Computed values

Q: What does HSE12s give for the orthorhombic NiPS (010) surface (Pca21) (film thickness 11.0 Å)?
A: The density of states within about 0.2 eV of the Fermi level is 0.240 states/eV per atom.

Task: estimate the vdW-DF2 result for Cu_Fe (site 1 of 3) in rhombohedral FeGa (R-3m) (1-in-13 replacement).
Answer: density of states within about 0.4 eV of the Fermi level 0.766 states/eV per atom, spin polarisation near the Fermi level -33.47 %, net spin moment of the cell 21.4 μB and largest spin moment on one atom 2.036 μB

Task: estimate the HSE06 result for Re_Ge (site 2 of 2) in trigonal Ge3N4 (P31c) (1-in-12 replacement).
Answer: lattice constant a 8.281 Å, lattice constant c 5.937 Å and change in volume per atom 1.822 %

Task: estimate the rev-vdW-DF2 result for orthorhombic CdZn2S3 (Imm2).
Answer: calculated band gap 1.43 eV

Q: What does MVS give for O_N (site 3 of 3) in hexagonal Hf2MoN3 (P-6m2) (1-in-24 replacement)?
A: The density of states within about 0.4 eV of the Fermi level is 0.504 states/eV per atom.

Task: estimate the vdW-DF-cx result for the Sr2LuNbO6 double perovskite (010) surface (film thickness 11.6 Å).
Answer: calculated band gap 2.97 eV

Task: estimate the PBEsol result for Zr3GeO8 (P-43m).
Answer: static dielectric constant 21.1

Q: What does HSE06 give for the monoclinic RbLiCd3O4 (010) surface (Cm) (film thickness 7.3 Å)?
A: The calculated smallest direct gap is 2.268 eV.

Task: estimate the HISS result for triclinic Ca2Au4SO7 (P1) (dopants close together).
Answer: calculated widest gap near the Fermi level 3.055 eV and calculated gap between filled and empty levels 3.055 eV

Task: estimate the PBEsol result for tetragonal Nb5W4Mo (P4/mmm).
Answer: bulk modulus 246 GPa

Task: estimate the BLYP result for N_O in hexagonal La5Si3O (P63/mcm) (1-in-4 replacement).
Answer: density of states within about 0.4 eV of the Fermi level 0.647 states/eV per atom

Task: estimate the SevenNet-l3i5 (machine-learned potential) result for Sb_Ga[0] (site 2 of 2) in tetragonal GaAlSb2 (P-4m2) (48-atom simulation cell, with respect to the elemental phases).
Answer: formation energy 1.12 eV

Q: What does r2SCAN give for V_Cs[0] in orthorhombic CsGaBr4 (Pnma) (24-atom supercell) (remark: doubtful)?
A: The net spin moment of the cell is 0.340 μB and the largest spin moment on one atom is 0.105 μB.

Task: estimate the HSE06 result for a neutral Ga-on-I antisite (next to 2 Ga, 3 K and 1 Na) in K2NaGaI4 (P2/m) (32-atom cell).
Answer: calculated widest gap near the Fermi level 1.558 eV, calculated gap between filled and empty levels 0.766 eV, net spin moment of the cell 2 μB and largest spin moment on one atom 0.476 μB

Q: What does SG4 give for tetragonal Cs2RbTcO4 (I-42m)?
A: The shear modulus (Hill average) is 8.76 GPa, the Young's modulus (Hill average) is 23.46 GPa, the elastic constant C11 is 53.01 GPa, the elastic constant C12 is 19.61 GPa, the elastic constant C13 is 21.12 GPa and the elastic constant C33 is 20.98 GPa.

Task: estimate the PBEsol result for O_i[0] in cubic Ti6Ga2O (Fm-3m) (36-atom simulation cell, with respect to the elemental phases).
Answer: formation energy -3.12 eV

Q: What does rVV10 give for Cr_Mn in monoclinic Mn2GeBr6 (C2/m) (1-in-8 replacement) (remark: doubtful: it relaxed to a cell whose proportions differ from the given one's by over 8%)?
A: The net spin moment of the cell is 39 μB and the largest spin moment on one atom is 4.518 μB.

Task: estimate the r2SCAN result for the orthorhombic NiAgIn2 (100) surface (Imm2) (film thickness 8.8 Å).
Answer: mean distance to the nearest neighbour 2.598 Å, distance between the film's outermost nuclei 6.623 Å and shortest distance between two atoms 2.327 Å

Q: What does PBEsol give for tetragonal Cs2MgCl4 (I4/mmm)?
A: The formation energy is -2.04 eV/atom.

Task: estimate the LAK result for the B2 KF (110) surface (film thickness 6.7 Å) (remark: doubtful: it includes the strain energy of another functional's geometry).
Answer: surface energy 0.45 J/m2

Task: estimate the PBEsol result for Si_P (4-fold site) in orthorhombic RbKAuP (Amm2) (1-in-8 replacement).
Answer: net spin moment of the cell 1 μB and largest spin moment on one atom 0.159 μB

Q: What does PBEsol give for monoclinic Ag2HgSiS3Te (Cm) (remark: without LO-TO splitting)?
A: The highest zone-center phonon frequency is 494 cm-1.

Q: What does PBEsol give for orthorhombic Ti5TaRu6 (Immm)?
A: The elastic Debye temperature is 471.1 K.

Q: What does r2SCAN give for V_As[0] (next to 3 Al and 1 In) in triclinic In4Al3P4As3 (P1) (28-atom supercell)?
A: The calculated widest gap near the Fermi level is 0.745 eV.

Q: What does r2SCAN give for V_Nb[0] (site 1 of 3) in tetragonal Nb5W2 (I4/mmm) (35-atom supercell)?
A: The density of states within about 0.4 eV of the Fermi level is 0.944 states/eV per atom.

Task: estimate the r2SCAN result for a sheet of monoclinic Hf4ZrS8Te2 (C2/m) (layer number N = 1).
Answer: electron affinity 4.99 eV

Q: What does r2SCAN give for Rb2Al2Se3S (Pm)?
A: The volume is 34.4 Å³/atom.

Task: estimate the HSE06 result for the rhombohedral RhPd3As8 (0001) surface (R-3) (film thickness 10.4 Å).
Answer: calculated band gap 0.00 eV

Task: estimate the r2SCAN result for Au7Cd2Ga2 (C2/m).
Answer: density of states within about 0.4 eV of the Fermi level 0.285 states/eV per atom and highest zone-centre vibration of the computed cell 165.7 cm⁻¹

Q: What does r2SCAN give for Mo_Zr (site 2 of 2) in hexagonal Zr4AuC2As (P-6m2) (1-in-16 replacement)?
A: The substitution energy is 1.60 eV.

Q: What does PBEsol give for the orthorhombic Cd2ZnS2Te (100) surface (Imm2) (film thickness 4.1 Å)?
A: The electron affinity is 3.57 eV.

Task: estimate the HSE06 result for Cl substituting for O (site 4 of 4) in Ba2ZnSi2O7 (C2/c) (1 in 14).
Answer: calculated widest gap near the Fermi level 3.589 eV, calculated gap between filled and empty levels 1.007 eV, net spin moment of the cell 1 μB and largest spin moment on one atom 0.115 μB